Calculated properties

Compound & Space group & Case & Theory & Remark & Result \\
\hline
Mg_2 on clean C54 TiSi$_{2}$(001) & - & lowest-lying isomer found, unreacted with the support & PBEsol & the same calculation in r2SCAN+rVV10 missed its lab check; rests on an intact structure that is metastable against reacting with the surface; the thin slab distorts; the surface is metastable, as it has a lower form & per-atom dissociation energy of the supported cluster into isolated adatoms 0.23 eV; energy required to detach a single atom from the cluster onto the bare surface as an isolated adatom 0.47 eV; excess energy per atom relative to the bulk metal 0.30 eV; cohesive energy per atom of the adsorbed cluster, including its bonding to the surface, vs. free atoms (positive = bound) 1.41 eV \\
CaTiO$_{3}$–CaHfO$_{3}$ perovskite superlattice with (110) orientation & - & 1:1 cation-plane layering, stress-free cell, P21/c symmetry, pc axes with a ≤ b, single domain at 0 K under fixed strain & LDA & the same calculation in r2SCAN+rVV10 missed its lab check; r2SCAN+rVV10 overestimates undoped CaTiO3's permittivity & k value normal to the layers between fields of ±1 MV/cm 32.7; change in cross-plane polarization from 0 to 1 MV/cm 2.81 μC/cm2; dielectric energy density under a field of 1 MV/cm applied normal to the layers 1.40 J/cm³ \\
bare monoclinic HfO2(001) & - & ordered monolayer of the phosphonic acid C11H26NO3P (R-PO(OH)2 → RPO3H* + H*, R = 11-aminoundecyl, H* on a surface anion), 3.79 molecules per nm², 1 per cell & rev-vdW-DF2 & this kind of calculation missed its lab check; such changes were mostly too negative; the surface may rebuild to a lower form & ΔWF upon coating (vacuum-level offset, band bending not included) -2.46 eV \\
2H-MoTe$_{2}$ & P6$_{3}$/mmc & tin substitutional on molybdenum (Sn$_{\mathrm{Mo}}$) & HSE06 & a charge may not be stable & ε(2-/1-) − E$_{v}$ 1.09 eV; E$_{c}$ − ε(2-/1-) 0.12 eV \\
wurtzite AlN & P6$_{3}$mc & magnesium-zinc pair (Mg$_{\mathrm{Al}}$–Zn$_{\mathrm{Al}}$), charge -1, spin 1/2, about Cs symmetry, nucleus: Mg with 4 N at 2.00 to 2.07 Å, part of the defect, 2.05 Å from the atom with the most spin & PBEsol on HSE06 geometries & the isotropic part lacks core polarization & isotropic hyperfine constant a(²⁵Mg) 2.75 MHz; b(²⁵Mg) = (A∥ − a)/2 -0.74 MHz \\
AgCl(100) & - & top Ag atom (originally bonded to 4 Cl) carrying 1 CO, periodic surface cell, 1.81 nm² in area & r2SCAN+rVV10 & the whole slab distorted, so it may not be the real surface & Bader charge on Ag 0.64 e; sum of the Bader charges of the ligands 0.04 e; outward shift of the Ag atom 0.33 Å; shortest Ag-surface bond distance, d$_{min}$ 2.54 Å; number of surface bonds retained by the Ag atom 3 \\
Bi/Ir(111) (single adatom, B step, triangular microfacet) & - & - & transition-state theory on RPBE with r2SCAN+rVV10's prefactor & the same calculation in r2SCAN+rVV10 missed its lab check on barriers & on-terrace surface-diffusion hopping rate per path at 25 °C 1.5e+08 s⁻¹; on-terrace surface-diffusion hopping rate per path at 100 °C 9.7e+08 s⁻¹; on-terrace surface-diffusion hopping rate per path at 250 °C 8e+09 s⁻¹; on-terrace surface-diffusion hopping rate per path at 400 °C 2.6e+10 s⁻¹ \\
hydroxylated wurtzite ZnO(0001) (5.6 bridging OH/nm²) & - & surface Zn atom (bonded to 3 O; 1.5 Å below the adsorbate-free surface's top heavy atom) beside reacted AlMe3 (split into C2H6Al (on O) and CH3 (on Zn)), surface coverage 0.92 nm⁻² & r2SCAN ΔSCF on r2SCAN+rVV10 geometries & its lab check passed, but had no case like this; the slab has an unscreened polarization field; the slab's own field lowers the top's lines by roughly 0.2 eV against the substrate's; its calibration, in a metal, may not carry over; other products may be lower & Zn 2p3/2 core ionization energy (relative to the vacuum level of the surface with no adsorbate, calibrated using one experimental peak) 1024.71 eV \\
wurtzite GaN & P6$_{3}$mc & cadmium-fluorine pair (Cd$_{\mathrm{Ga}}$–F$_{\mathrm{i}}$), charge -1, spin 1/2, about C1 symmetry, nucleus: Ga with 4 N at 1.94 to 1.96 Å, 1.96 Å from the atom with the most spin & PBEsol on HSE06 geometries & - & C$_{Q}$(⁶⁹Ga) 14.5 MHz; net spin within the atom's Voronoi cell -0.003 electrons \\
an O vacancy near the interface of amorphous Al2O3 on monolayer MoS2 & - & 6.3 Å into the amorphous Al2O3 from interface 2, at a site bonded to 3 Al & r2SCAN+rVV10 & one site in one model; one charge is only metastable; includes a wider rearrangement of the stack; not converged with the cell's size; an unsure charge correction; a lower structure may be missing; the same calculation in HSE06 missed its lab check & trap energy above the valence band of 1L MoS$_{2}$, +2/+1 transition 4.24 eV \\
Ni(EtCp)2/SiH$_{4}$/H$_{2}$ thermal ALD of NiSi on Ni/Si-terminated NiSi(111) & - & doses: 10 Pa for 2 s then 100 Pa for 10 s then 100 Pa for 10 s, with 5 s purges & a mean-field microkinetic model on r2SCAN+rVV10//rev-vdW-DF2 (worse than guessing on published processes) & this model missed its lab check; growth from the precursor alone may be false; the model has no sink for the precursor's carbon, so any that stays limits growth; self-limited growth, off the film's composition, with solid SiC favoured & net Ni GPC at 200 °C 0.70 atoms/nm²; net Si GPC at 200 °C 1.4 atoms/nm²; net Ni GPC at 400 °C 6.6 atoms/nm²; net Si GPC at 400 °C 13 atoms/nm² \\
reaction Ni(iPr-amd)2* → Ni(iPr-amd)* + iPr-amd* on Al-terminated NiAl(100) & - & iPr-amd: N,N'-diisopropylacetamidinate & rev-vdW-DF2 & this method missed its lab check; the path may rise further; only an estimate, as no saddle converged & transition-state energy relative to the gas-phase reactant -0.76 eV \\
zircon (ZrSiO$_{4}$) & - & phosphorus-vacancy pair (P$_{\mathrm{Si}}$–Vac$_{\mathrm{O}}$), most favourable atomic arrangement for each defect charge & DD-r2SCAN & not checked against measurements & lowest principal value of the defect elastic dipole, q = +1, Fermi energy at the valence-band maximum (expansion positive) -10.4 eV; elastic dipole tensor, middle principal component, q = +1, E$_{F}$ at VBM, positive if the defect expands the lattice -5.5 eV; highest elastic dipole principal value for the defect with charge +1, Fermi level at the top of the valence band (expansion positive) -3.4 eV \\
Cl-covered Ge(001)-2×1 & - & reaction GeH4(g) + Cl* → GeH3* + HCl(g) (exchange with a surface group; the two bonds swap partners) at a surface Sn atom next to Ge, 2.56 nm² cell & r2SCAN+rVV10 & - & TS distance between the Ge and Sn atoms that become bonded 2.96 Å; TS distance between the H and Cl atoms that become bonded 1.94 Å; TS bond length of the Ge–H bond that is cleaved 1.72 Å; TS bond length of the Sn–Cl bond that is cleaved 3.29 Å; lower bound on ν‡ (imaginary mode, absolute value) 435 cm⁻¹ \\
amorphous Ga-Zn oxide (Ga:Zn = 1:1) & - & Ga atom (bonded to 4 O; 3.66 Å from the defect) at an O vacancy holding two H (charge +2; as one H on metal and a hydroxyl; the missing O was bonded to 2 Ga and 1 Zn; nearest metals Ga at 1.7 Å, Ga at 1.9 Å, Zn at 2.3 Å, Zn at 2.7 Å and Ga at 3.4 Å) & HSE06 on r2SCAN geometries & such values missed their lab check; a learned potential made the glass & quadrupole interaction constant C_Q of the ⁷¹Ga nucleus 5.3 MHz \\
gaseous ZnCl2(thf) & - & name: dichloro(tetrahydrofuran)zinc & G0W0@ωB97X-D3(BJ)//ωB97X-D3(BJ) & not checked against measurements & negative of the energy of occupied level 8 relative to vacuum, counted from the highest, degenerate levels grouped 14.1 eV; negative of the energy of occupied level 9 relative to vacuum, counted from the highest, degenerate levels grouped 15.1 eV; negative of the energy of occupied level 10 relative to vacuum, counted from the highest, degenerate levels grouped 15.7 eV; negative of the energy of occupied level 11 relative to vacuum, counted from the highest, degenerate levels grouped 16.6 eV; negative of the energy of occupied level 12 relative to vacuum, counted from the highest, degenerate levels grouped 17.3 eV; negative of the energy of occupied level 13 relative to vacuum, counted from the highest, degenerate levels grouped 17.5 eV \\
ZB GaAs & - & interstitial bromine (Br$_{\mathrm{i}}$) diffusion, path: the lowest for long-range travel, charge +1 & PBEsol & - & migration barrier E$_{m}$ 1.14 eV \\
gas-phase dissociation SbCl3(NHMe2)⁺ (in loosely held pieces) → SbCl2(NHMe2)⁺ + Cl & - & - & ωB97M-V//ωB97X-D3(BJ) & not checked against measurements & dissociation energy D_0 1.46 eV \\
pristine NiO(100) surface & - & etch step CCl4(g) → CCl3 (on 2 Ni) + Cl (on 1 Ni), where the CCl3 is held only through its Cl, with no bond from its C to the surface (CCl4 breaking its C-Cl bond), periodic surface cell, 1.38 nm² in area & RPBE//r2SCAN+rVV10 & not checked against measurements; a spin crossing wasn't calculated; no Hubbard U & ΔE‡ relative to the adsorbed state 0.38 eV; TS energy relative to separated reactants 0.78 eV; reverse barrier 0.11 eV; overall activation energy, taken as the largest climb from any state to a later one 0.78 eV \\
amorphous ternary oxide containing indium and zinc in a mole ratio of 1 to 5 & - & Zn atom (bonded to 4 O; to 5 O without the defect; 3.19 Å from the defect) at interstitial H (charge -1; as a hydroxyl; nearest metals Zn at 2.4 Å, Zn at 2.4 Å, Zn at 2.5 Å, Zn at 2.6 Å and Zn at 2.6 Å) & r2SCAN & not checked against measurements; a learned potential made the glass; it may ionize in a larger cell; metals trap two of the electrons, and in HSE06 such forms are almost never as stable as charge +1; includes a lasting rearrangement of the glass; without the cell's charged background, about 0.2 eV higher per unit of positive charge; with the core hole its sign may differ & initial-state Zn 1s core-level binding energy shift relative to the Zn average in the defect-free film 0.11 eV; defect-induced initial-state shift in the Zn 1s binding energy of the same atom 0.14 eV \\
polar Pca2₁ phase of ZrO$_{2}$ with 6.25 cat.% Sn & - & biaxially strained (+2%) (001) film, one Zr$_{30}$Sn$_{2}$O$_{64}$ special quasi-random supercell, monodomain state, direction 1 the long axis and direction 3 the polar axis, with P measured from fluorite & PBEsol & not checked against measurements & elastic constant C$_{11}$ 210 GPa; elastic constant C$_{22}$ 339 GPa; elastic constant C$_{33}$ 328 GPa; elastic constant C$_{23}$ 103 GPa; elastic constant C$_{13}$ 57 GPa; elastic constant C$_{12}$ 61 GPa \\
O$_{3}$(ads) → O$_{2}$(ads) + O(ads) on Ru(0001) at a PF$_{3}$ precoverage of 2.9 nm⁻² & - & slab area 1.02 × 10⁻¹⁴ cm² per cell & harmonic transition-state theory on r2SCAN+rVV10//rev-vdW-DF2 & the same calculation in rev-vdW-DF2 missed its lab check on clean surfaces' barriers; no saddle was found on the path & log10 of the reactive sticking probability at 300 °C, assuming no blocking by the layer -0.5 \\
hydroxylated m-ZrO$_{2}$($\bar{1}$11) (4.5 bridging OH nm⁻²) & - & recoil ejection of Zr from the surface, kick along the outward normal to the Zr atom, which has 6 Zr-O bonds to the surface and lies 2.05 Å below the highest atom, 1.33 nm² cell at 0 K, one trajectory after a recoil of 23.0 eV, the departing fragment being the kicked atoms with any ligands that hung on them, less any that have broken away & r2SCAN molecular dynamics & may be off, as the trajectory didn't conserve energy well & decelerating force on the departing fragment at 7.85 fs 5.41 eV/Å; decelerating force on the departing fragment at 16.21 fs 6.98 eV/Å; decelerating force on the departing fragment at 23.68 fs 8.70 eV/Å; decelerating force on the departing fragment at 34.18 fs 10.29 eV/Å; decelerating force on the departing fragment at 47.68 fs 5.96 eV/Å; decelerating force on the departing fragment at 64.18 fs 5.58 eV/Å \\
hafnon (HfSiO$_{4}$) & - & interstitial ruthenium (Ru$_{\mathrm{i}}$) diffusion, path: the lowest for long-range travel along one line, charge +1 & PBEsol & a change of spin could lower the barrier; not checked against measurements & migration barrier E$_{m}$ 1.31 eV; volume of migration, defined as +∂E$_{m}$/∂p 1.1 Å^3 \\